SCAN+rVV10 predicts that Ta3W5 (space group Cmmm, orthorhombic) (remark: doubtful: it includes the strain energy of another functional's geometry) has an E_f of -0.1 eV/atom. PET-MAD-S 1.6 (machine-learned potential) predicts that ordered Zr0.5Hf0.5N (space group Pmmn, orthorhombic) has an E_f of -2.0 eV/atom. r2SCAN+D3(BJ) predicts that ZnIn2Se4 (space group I-4) has an E_f of -0.7 eV/atom. HSE06 hybrid DFT gives Ga4Al2BAs7 (space group R3m) (remark: doubtful: it includes the strain energy of another functional's geometry) an E_f of -0.4 eV/atom. DFT (PBEsol) predicts that ZnSn3 (space group I4/mmm, tetragonal) has an E_f of 0.1 eV/atom. DFT (PBEsol) predicts that Au4ZrS4 (space group I-42m, tetragonal) has an E_f of -0.3 eV/atom. DFT-LDA gives Cu2In (space group Fd-3m, cubic) an E_f of 0.0 eV/atom. In experiments on Cu2In (η, P63/mmc), the formation enthalpy is -24 kJ/mol. DFT (PBEsol) gives GaBAsSb (space group I212121) an E_f of 0.1 eV/atom. PET-MAD-S 1.6 (machine-learned potential) predicts that ordered Mg0.6Hg0.4Te (space group R3m, rhombohedral) has an E_f of -0.7 eV/atom. r2SCAN meta-GGA gives Au3Hg2In3Te8 (space group P-4, tetragonal) an E_f of -0.3 eV/atom. SCAN gives ordered Sn0.25Si0.75 (space group Cm, monoclinic) (remark: doubtful: it includes the strain energy of another functional's geometry) an E_f of 0.1 eV/atom. revTPSS gives Ti2Cu3Ga (space group P4/mmm, tetragonal) an E_f of -0.1 eV/atom.